DFT results

GaAlAsSb in R3m, No. 160
functional: SevenNet-0 (machine-learned potential)
atomic volume: 27 Å^3/atom

Co₃Re in Imm2, No. 44
functional: PET-OMat-S (machine-learned potential)
atomic volume: 12 Å^3/atom